DFT results

Q: What does PBEsol+D3 give for the (110) surface of TlBi (space group F-43m) (4.8 Å film)?
A: The electron affinity (EA) is 3.67 eV.

Q: What does PBEsol give for a (010)-oriented surface of C3Cd2MgN6 (space group C2/m) (thickness t = 15.5 Å)?
A: The electron affinity (EA) is 2.65 eV.

Q: What does LDA give for a 2D form of aluminium nitride (space group P-6m2) (3 ML)?
A: The electron affinity (EA) is 2.95 eV.
Experiment gives AlN (P63mc) an electron affinity of 1.9 eV.

Task: estimate the PBE0 result for the (100) surface of Y2ScInN4 (space group I4/mmm) (7.2 Å film).
Answer: electron affinity (EA) 2.54 eV

Q: What does PBE+D3 give for a (010)-oriented surface of MgO3Zn2 (space group Imm2) (thickness t = 19.6 Å)?
A: The electron affinity (EA) is 4.58 eV.

Q: What does rev-vdW-DF2 give for a 2D form of boron nitride (space group P-6m2) (1-layer)?
A: The electron affinity (EA) is 1.60 eV.
Measurements on BN (cubic, F-43m) find an electron affinity of -0.3 eV.

Q: What does optB88-vdW give for a sheet of Sb2SeTe2 (space group R3m) (2 layers) (remark: doubtful)?
A: The electron affinity (EA) is 4.35 eV.

Q: What does PBEsol give for a (110)-oriented surface of chalcopyrite zinc germanium diarsenide (thickness t = 6.1 Å)?
A: The electron affinity (EA) is 4.93 eV.
In experiments on ZnGeAs2 (chalcopyrite, I-42d), the electron affinity is 4.2 eV.